DFT results

r2SCAN run on Cu8Au (I4/mmm, No. 139) finished: net magnetization = 0.0 μB per atom
r2SCAN run on Er5Rh2O12 (C2/m, No. 12) finished: atomic volume = 13 A^3/atom
RPBE run on (10-11)-oriented BaZn2As2 surface (P-3m1, No. 164) finished: RPBE adsorption energy of H = 1.06 eV
the study of a defect (r2SCAN+rVV10, against HSE06's band edges) run on Te2SeO7 (Pmn2_1, No. 31), gallium atom occupying a tellurium lattice site finished: defect formation energy (DFE) with EF at the center of the band gap, under defect-favoring growth conditions = 0.89 eV
r2SCAN run on PtGaSn (F-43m) finished: atomic volume = 20 A^3/atom
r2SCAN+rVV10 run on Sr2Cr3As2O2 (I4/mmm) finished: modulus of rigidity = 59 GPa, Young's modulus (Y) = 142 GPa
r2SCAN run on Ta5Mo3 (Im-3m, No. 229), elements: metals finished: energy cost of the most favourable interchange of two atoms of different species = -0.27 eV
r2SCAN+rVV10 run on MnP-type RhAs finished: E_f = -0.5 eV per atom
r2SCAN run on HfCuGe (Pnma, No. 62) finished: average formation energy E_f for a vacancy set = 1.54 eV
the study of doping limits (r2SCAN, against HSE06's band edges) run on CaTe2O5 (P2_1/c, No. 14) finished: n-type doping limit below the conduction band minimum = 1.15 eV, p-type doping limit above the VBM = 1.37 eV
r2SCAN run on BiTa7O19 (P-6c2), (0001) surface finished: energy of adsorption Ead of H bound to an anion = -0.13 eV
the RPA on formation and cohesion (on r2SCAN's orbitals) run on NaLi2In6 (Immm, No. 71) (remark: from fcc In) finished: energy of formation from the elements within the RPA = -0.17 eV per atom